{"formula": "LuNbN2", "sg": "P63/mmc", "xc": "DFT-HSE06", "B0 [GPa]": 267}